SiC in P3m1, No. 156, under uniaxial strain of +3% in the [0001] direction, other dimensions fixed
functional: r2SCAN
computed E_g^dir: 3.270 eV
expt.: unstrained SiC (3C, F-43m): smallest direct gap = 6.0 eV (298 K)

InSbSeTe2 in R3m, No. 160, +1.5% axial strain in the [1-100] direction
functional: PBE+D3(BJ)
cell length a: 4.229 Å
unit cell dimension c: 28.38 Å
ρ: 6.527 g/cm^3
average distance from each atom to its closest neighbor: 2.899 Å
minimum distance from In to its nearest neighbors: 2.755 Å
maximum first-shell bond length around indium: 3.105 Å

ZrW3Si4 in Pmm2, No. 25, cell parameters taken from ZrTi3Si4
functional: PBEsol
D(E) averaged from about 0.2 eV below to about 0.2 eV above E_F: 0.693 states/eV per atom

Ag10Cu2Sn3Sb in Pm, No. 6
functional: MACE-MPA-0 (machine-learned potential)
remark: without LO-TO splitting
ω_max(Γ): 141 cm-1

PtPdNi2Ge4 in Pm
functional: SevenNet-0 (machine-learned potential)
remark: without LO-TO splitting
ω_max(Γ): 242 cm-1

TaVWN3 in Amm2, No. 38, pressurized to 6 GPa
functional: LAK
D(E) averaged from about 0.2 eV below to about 0.2 eV above E_F: 0.411 states/eV per atom

SnReS2Se2 in P3m1, No. 156
functional: WC
D(E) averaged from about 0.4 eV below to about 0.4 eV above E_F: 0.483 states/eV per atom

GdN in Fm-3m, No. 225, (110) biaxial strain, ε = +0.5%
functional: PET-OMat-S (machine-learned potential)
energy relative to the unstrained structure: 0.710 meV atom⁻¹
mean in-plane normal stress in the tension-positive convention: 1.486 GPa

CSiO4 in I-4
functional: SCAN
directional harmonic mean hole mass ⟨1/m_h*⟩⁻¹: 3.617 mₑ

RbMnSb in P4/nmm, No. 129, (001) biaxial strain, ε = +1.5%
functional: PBEsol
ε_zz (z normal to the (001) plane): -1.613 %

Ba2ZrTiO6 in P4/mmm, No. 123, (110) biaxial strain, ε = -1%
functional: PBEsol
CBM effective mass: 0.58 mₑ

Mn2IrC2 in Cmcm, No. 63
functional: PBE
maximum atom-resolved spin moment: 2.880 μB

MgZnSe2 in Cm, No. 8, +2.4% axial strain in the [001] direction
functional: PBEsol
maximum first-shell bond length around magnesium: 2.607 Å
mean transverse normal strain: -0.805 %

B4N3P in R-3m, No. 166, +4.5% shear, axes [1-100] and [11-20]
functional: GLLB-SC
CBM effective mass: 0.81 mₑ

Ba3Zr2O7 in I4/mmm, No. 139
functional: PBE
remark: doubtful: it includes the strain energy of another functional's geometry
E_form: -3.17 eV per atom

Bi2FeAlO6 in R3, No. 146, (0001) biaxial strain, ε = +1%
functional: PBEsol0
remark: not the ground state
maximum atom-resolved spin moment: 4.192 μB

ZrCu2Hg in Fm-3m, No. 225
functional: WC
D(E) averaged from about 0.2 eV below to about 0.2 eV above E_F: 0.332 states/eV per atom
Fermi velocity averaged over the Fermi surface: 5.640 10⁵ m/s

Zn2GeSnO6 in R3, No. 146
functional: PBEsol
E_form: -1.64 eV per atom

elpasolite Cs2AgSbCl6, +3.6% shear, axes [110] and [001]
functional: PBEsol
remark: doubtful
CBM effective mass: 0.35 mₑ

LiBiO3 in R-3, No. 148, cell parameters taken from LiNbO3
functional: PBE
average distance from each atom to its closest neighbor: 2.022 Å
mean bond length between the Bi site and its 3 nearest neighbours: 2.063 Å

In4ISe2S in Cm, No. 8
functional: PBE
D(E) averaged from about 0.2 eV below to about 0.2 eV above E_F: 0.503 states/eV per atom

Hf2CSn MAX phase
functional: SCAN
mean atomic volume: 17.0 Å³ per atom

Zn2PBr in P-6m2
functional: LDA
D(E) averaged from about 0.4 eV below to about 0.4 eV above E_F: 0.307 states/eV per atom

Hf4ZrC4O in R3m, No. 160
functional: r2SCAN
D(E) averaged from about 0.2 eV below to about 0.2 eV above E_F: 0.275 states/eV per atom